DFT results

Crystal & Symmetry & System & Method & Density of states within about 0.2 eV of the Fermi level [states/eV per atom] & Spin polarisation near the Fermi level [%] & Largest spin moment on one atom [μB] \\
\hline
tetragonal Cu4Ni4Pt (100) surface & No. 139 & d_slab = 7.6 Å & r2SCAN & 0.664 & -47.95 & 0.879 \\